{"compound": "Sc2ZrAlC", "space_group": "P4/mmm", "system": "neutral Sc vacancy, 30-atom cell, from the pure elements", "method": "rMS-RPBEl", "remark": "doubtful: it includes the strain energy of another functional's geometry", "formation energy [eV]": 3.42}
{"compound": "CsCaI3", "space_group": "R-3c", "system": "Br substituting for I, 1 in 18", "method": "DFT-HSE06", "mean distance from the doped site to its 2 nearest neighbours [Å]": 2.876}